compound & space group & system & functional & calculated band gap [eV] \\
\hline
tetragonal Na$_{2}$ZnSiTe$_{4}$ & I$\bar{4}$, No. 82 & - & evGW0@r2SCAN & 2.9 \\
orthorhombic MgCN$_{2}$ & Pnma, No. 62 & under 1.5 GPa pressure & HSE06 & 5.7 \\
Cu2ZnGeS3Te & Cm & - & SCAN & 0.4 \\
Sc3Si & P63/mmc & - & HSE06 & 0.0 \\